Computed values

compound & space group & method & RI & n_max − n_min \\
\hline
WZnMgO4F2 & P2/c & r2SCANh, of the electrons alone, at long wavelengths & 1.884 & 0.242 \\
SnCd5Li6Sb4 & I-4 & r2SCAN, of the electrons alone, at long wavelengths & 3.804 & 0.069 \\
MoB2O6 & C2 & HSE06, of the electrons alone, at long wavelengths & 1.511 & 0.183 \\
AlReSi & I4mm & r2SCAN, of the electrons alone, at long wavelengths & 4.079 & 0.153 \\